{"compound": "TlInAs2P4Se12", "space_group": "P1", "method": "MS2", "remark": "doubtful: it includes the strain energy of another functional's geometry", "energy of mixing from TlAsP2Se6 and InAsP2Se6 in the P21 structure [meV/atom]": 0.020}